Computed values

When Ba4SnS5 [I4, tetragonal] is calculated with r²SCAN (remark: signs depend on the cell's orientation), the second harmonic generation (SHG) coefficient d33 is 6.49 pm/V and the second harmonic generation (SHG) coefficient d31 is 3.67 pm/V.